DFT results

1. amorphous InGaZnO4, O atom (bonded to 3 In and 1 Ga; 3.86 Å from the defect) at interstitial H (charge +1; as a hydroxyl; nearest metals Ga at 2.5 Å, In at 2.7 Å, In at 2.8 Å, Ga at 3.1 Å and In at 3.1 Å): r2SCAN meta-GGA (remark: not checked against measurements; a learned potential made the glass; without the cell's charged background, about 0.2 eV higher per unit of positive charge; with the core hole its sign may differ) initial-state chemical shift of the O 1s binding energy from its mean in the defect-free film 0.08 eV, O 1s binding energy shift in the initial-state approximation, relative to the same atom without the defect 0.01 eV